Calculated properties

Calculations on the (213) surface of HoRh2Sn (I4/mmm) with r2SCAN yield an E_surf of 1.4 J/m².

Calculations on ScZrN2 (P4/mmm, no. 123) with r2SCAN yield an elongation of the crystal's equilibrium form of 1.04, an equilibrium morphology flatness of 1, a percentage area of the main crystallographic form in the equilibrium habit of 68 %, a weighted surface energy γ̄ (Wulff shape) of 1.52 J/m², an E_f of a 5 nm nanoparticle of -1.941 eV/atom and a sphericity of the equilibrium crystal shape of 0.81.